| formula | symmetry | theory | result |
|---|---|---|---|
| PuCs2I2Br4 | I4/mmm, #139 | r2SCAN+rVV10 shifted to the HSE06 gap | n_o(589 nm) 2.08; index of refraction for c-polarized light (589 nm) 2.24 |
| RhSrBaO4 | I4mm, #107 | r²SCAN | heat of formation -2.17 eV atom⁻¹ |